crystal; space group; system; theory; remark; energy of formation [eV/atom]
Fe8Si; I4/mmm; spins ferromagnetic; DFT-r2SCAN; doubtful: it relaxed to a cell whose proportions differ from the given one's by over 8%; -0.04
ordered Mo0.5W0.5Te2; P-6m2, #187; -; r²SCAN+rVV10; -; -0.19
Al2Ni; I4/mcm, #140; -; WC; doubtful: it includes the strain energy of another functional's geometry; -0.49
Ba2SnP2; Immm, #71; -; DFT-HSE06; doubtful: it includes the strain energy of another functional's geometry; -0.84
Pb3Sn2HgTe6; C2/m, #12; -; PET-MAD-S 1.6 (machine-learned potential); -; -0.36
Pt5Au; Cmmm, #65; -; DFT-r2SCAN; -; 0.04
K2CdSiTe4; Fmm2, #42; -; DFT (LDA); doubtful: it includes the strain energy of another functional's geometry; -0.57
Ta2ZrS2Se4; P3m1, #156; -; DFT (LDA); -; -1.06
Y2GeO5; C2/c; -; BLYP; doubtful: it includes the strain energy of another functional's geometry; -3.08
SrRh2O6; P-31m; -; DFT-PBEsol; -; -1.25
InGeP; R3m, #160; -; PET-OMat-S (machine-learned potential); -; 0.04
Zr6AlGa2N3; C2/m, #12; -; DFT-PBEsol; -; -1.21
MnNiSn; F-43m, #216; -; PET-OMat-S (machine-learned potential); -; -0.10
V3MoAl2C2; P3m1, #156; -; RPA@PBEsol; doubtful: it includes the strain energy of another functional's geometry; -0.46
Co5Pd2Ni5; C2/m, #12; -; DFT-r2SCAN; -; 0.01
Fr2PtH4; I4/mmm, #139; -; DFT-HSE06; -; -0.42
AuSi4P2; C2/m, #12; -; DFT-PBEsol; -; 0.01
RhCu2Al3; P-3m1, #164; -; LAK; -; -0.53
ordered Sr0.5Ca0.5P2; C2, #5; -; PET-MAD-S 1.6 (machine-learned potential); -; -0.78
TiPt2S3Se3; Cm; -; DFT-HSE06; doubtful: it includes the strain energy of another functional's geometry; -0.71
TaCo5; C2/m, #12; -; DFT-HSE06; doubtful; -0.13
BaPd2Sb2; I4/mmm; -; MACE-MPA-0 (machine-learned potential); -; -0.78
Re3Pt5; Cmmm, #65; -; DFT-PBEsol; -; 0.02
Li2Pt2Ga; Immm, #71; -; DFT-r2SCAN; -; -0.65
Hf5CoZn4; P4/mmm, #123; -; r²SCAN+rVV10; -; -0.23
SrAu2; P6/mmm, #191; -; OFR2; -; -0.72
Ta4Ir5As5; I-4, #82; -; DFT-PBEsol; -; -0.40
Hf2Ti4PtSb; Pm, #6; -; DFT-r2SCAN; -; -0.51
CaLaGaPb; Amm2, #38; -; DFT (LDA); doubtful: it includes the strain energy of another functional's geometry; -0.57
Cu5Sn4; I4/mmm, #139; -; SG4; doubtful: it includes the strain energy of another functional's geometry; 0.05
Nb2VC; P63/mmc, #194; -; DFT-r2SCAN; -; -0.27
TaBAsO; P4/nmm, #129; -; DFT-PBEsol; -; -0.25